Simulation summary

formula & symmetry & method & result \\
\hline
TaMoCo$_{2}$ & Cmmm & PET-OMAD-S (machine-learned potential) & VRH shear modulus G 82.42 GPa; polycrystalline Young's modulus (Hill) 222.4 GPa; ν$_{VRH}$ 0.349; longitudinal sound velocity v$_{l}$ (polycrystalline) 5.329 km/s; v$_{t}$ (polycrystal) 2.564 km/s; Debye temperature from elastic constants 364.3 K \\
Mg$_{2}$CdZnSe$_{2}$S$_{2}$ & C2 & DFT-PBEsol & VRH shear modulus G 19.11 GPa; polycrystalline Young's modulus (Hill) 51.62 GPa; highest phonon frequency at q = 0 for the cell used in the calculation 341.1 cm⁻¹; Mg$_{2}$CdZnSe$_{4}$–Mg$_{2}$CdZnS$_{4}$ mixing energy (I$\bar{4}$2m endmembers as reference) 3.449 meV atom⁻¹; ν$_{VRH}$ 0.350; longitudinal sound velocity v$_{l}$ (polycrystalline) 4.606 km/s \\
KPbTlBr6 & P312 & SevenNet-l3i5+D3(BJ) (machine-learned potential) & VRH shear modulus G 4.56 GPa; polycrystalline Young's modulus (Hill) 12.55 GPa; C11 26.87 GPa; C12 17.28 GPa; C13 12.01 GPa; C33 18.99 GPa \\
MoSn$_{2}$ & I4/mcm & PET-OMAD-S (machine-learned potential) & VRH shear modulus G 69.28 GPa; polycrystalline Young's modulus (Hill) 175.5 GPa; C11 216.5 GPa; C12 69.55 GPa; C13 80.22 GPa; C33 237.2 GPa \\